Calculated properties

formula & case & theory & remark & NQCC C_Q for Ga-71 [MHz] & asymmetry parameter of the nuclear quadrupole interaction \\
\hline
InGaZnO4 (amorphous) & Ga atom (bonded to 4 O; 3.90 Å from the defect) at interstitial H (charge -1; as H on metal; nearest metals In at 1.9 Å, In at 2.0 Å, Zn at 3.3 Å, Zn at 3.3 Å and Ga at 3.3 Å) & r2SCAN & such values missed their lab check; a learned potential made the glass; usually not the lowest form at this charge & 26.8 & 0.40 \\